DFT results

hybrid DFT (HSE06) run on O vacancy near the o-HfO2(100)/a-SiO2 interface, 1.8 Å into the orthorhombic HfO2 from interface 1, at a site bonded to 3 Hf (remark: one site in one model; shallow levels aren't counted; the defect moves or rebonds away from this site) finished: stable charge state with the Fermi level at the VBM of orthorhombic HfO2 = 2 e, thermodynamically stable charge state at EF = E_CBM of orthorhombic HfO2 = -2 e
LC-ωPBE-D3(BJ)/SMD//B3LYP-D4 run on breaking of the silicon-silicon bond in Si(SiH3)(OH)2-SiH3 (a molecular model of silicon) by the HF2⁻ ion in water, 4 further explicit waters, etchant at 1 mol/L, associative path (remark: this method missed its lab check) finished: relative Gibbs energy of IM3 at 25 °C (bond broken, new group bound to the center, separated reactants = 0) = 48.5 kJ/mol, G(product complex) − G(separated reactants) at 25 °C = -89.7 kJ/mol